Simulation summary

Task: estimate the r2SCAN+rVV10 result for SiMe3(OMe) adsorbed on bare Cu(111) (coverage 1.14 per nm², intact).
Answer: shortest bond from adsorbate O to surface Cu 2.38 Å, largest change in Si-O bond length on adsorption 0.032 Å and largest change in C-O bond length on adsorption 0.016 Å

Q: What does r2SCAN+rVV10 give for O atom adsorbed on bare Cu₂O(111) (coverage 0.81 per nm²) (remark: the gap nearly closes, so it's sensitive to the cell and method; the surface is metastable, as it has a lower form; a bond of the surface opens)?
A: The shortest bond from adsorbate O to surface Cu is 1.79 Å.